V_O + N near the interface of a-Al2O3 on bixbyite In2O3(001), in bixbyite In2O3, 7.3 Å from interface 1 | DFT-r2SCAN (remark: one site in one model; the defect moves or rebonds away from this site; an unsure charge correction; the same calculation in HSE06 missed its lab check) | (+4/+2) charge-transition level measured from the valence-band top of bixbyite In2O3 0.55 eV